Computed values

[G0W0@ωB97X-D3(BJ)//ωB97X-D3(BJ)] gaseous Si(NEtMe)(OMe)3, name: (ethylmethylamino)trimethoxysilane (remark: not checked against measurements): binding energy of the occupied level numbered 26 from the HOMO, degenerate sets counted once = 31.6 eV